Computed values

With revPBE, we obtain for a nanosheet of P (elemental phosphorus) a softest optical mode frequency at q = 0 (negative if unstable) of 145.5 cm^-1. Calculations on ZrMoSi2 in Pmmm with PET-OMAD-S (machine-learned potential) yield a softest optical mode frequency at q = 0 (negative if unstable) of -150.2 cm^-1. Calculations on LaYAl₂O₆ in P4/mmm with MACE-MPA-0 (machine-learned potential) yield a softest optical mode frequency at q = 0 (negative if unstable) of -62.87 cm^-1. Calculations on AgLiO in P6₃/mmc with MACE-MPA-0 (machine-learned potential) yield a softest optical mode frequency at q = 0 (negative if unstable) of 48.92 cm^-1.